Task: estimate the r2SCAN meta-GGA result for fluorine incorporated in place of oxygen in an amorphous In-Ga-O network (In-to-Ga ratio of 1 to 1) (charge -1, as a fluoride ion, with two electrons trapped near it, with F bonded to In at 2.35 Å, In at 2.35 Å, In at 2.55 Å) (remark: a learned potential made the glass; in a larger cell the conduction band may take its electrons; the ion has left its site, so it's more like an interstitial near a neutral vacancy).
Answer: highest local vibrational mode frequency of the defect (harmonic, frozen host) 256 cm-1 and q_Bader of that F -0.82 e

Task: estimate the scalar-relativistic Hartree-Fock result for a neutral O atom interacting with a neutral W atom in vacuum (ΔE = E_pair − ΣE_atom, lowest electronic state identified) (remark: not checked against measurements).
Answer: interaction energy ΔE_int at 0.2 Å 9267.6 eV, interaction energy ΔE_int at 0.25 Å 5673.4 eV, interaction energy ΔE_int at 0.3 Å 3684.0 eV, interaction energy ΔE_int at 0.35 Å 2457.2 eV, interaction energy ΔE_int at 0.4 Å 1688.5 eV and interaction energy ΔE_int at 0.45 Å 1197.2 eV

Q: What does PBE0-D3(BJ)//ωB97X-D3(BJ) give for the gas-phase electron-impact dissociative ionization TaBr₄ + e⁻ → Br⁺ + TaBr₃ + 2e⁻ (remark: not checked against measurements; a ground state's spin is unsure)?
A: The thermochemical threshold Eth(0 K) is 15.59 eV.

Q: What does B2GP-PLYP-D3(BJ)//ωB97X-D3(BJ) give for the gas-phase dissociative ionization e⁻ + Ge(hmds) → Ge + hmds⁺ (rearranged) + 2 e⁻ (hmds: bis(trimethylsilyl)amido) (remark: not checked against measurements; an atom's spin-orbit lowering may be too small)?
A: The thermochemical threshold Eth(0 K) is 9.47 eV.

Q: What does harmonic transition-state theory on r²SCAN+rVV10//rev-vdW-DF2 give for Al(C₂H₅)₂Br* → Al(C₂H₅)₂* + Br* on the Al-terminated Al₃Ti(110) surface (remark: the same calculation in rev-vdW-DF2 missed its lab check on barriers; only an estimate, as no saddle converged; a reactant or product has no intact minimum)?
A: The log10 of the reverse reaction rate per site in s⁻¹ at unit coverages and 300 °C is 12.3.

Task: estimate the ωB97M-V//ωB97X-D3(BJ) result for the gas-phase ion-pair formation e⁻ + GeCl2(NHMe2) → GeCl2⁻ + HNMe2⁺ + e⁻ (remark: not checked against measurements).
Answer: thermochemical threshold Eth(0 K) 7.91 eV

Q: What does HSE06-D3(BJ)//r²SCAN+rVV10 give for the etch step (*Ge)(*Si)SiCl2 + H(g) → (*Ge)SiHCl2 + *Si• (H• breaking the Si-Si back bond; once the site has reacted with 1 Cl2) on Si₀.₅Ge₀.₅(100)-(2×1), with one Cl on each dimer atom (cell area 1.22 nm²) (remark: not checked against measurements; includes the strain of a crowded layer; one random arrangement of the alloy)?
A: The ΔE (separated reactants → product, best site) is -2.06 eV.

Q: What does r2SCAN meta-GGA give for Ca and Si co-doped wurtzite AlN (16.7% and 16.7% of cation sites, respectively) (fully relaxed, single Al₃₂Ca₈Si₈N₄₈ SQS, single domain) (remark: not checked against measurements)?
A: The elastic constant C11 is 312 GPa, the elastic constant C12 is 127 GPa, the elastic constant C13 is 98 GPa, the elastic constant C33 is 289 GPa and the elastic constant C44 is 93 GPa.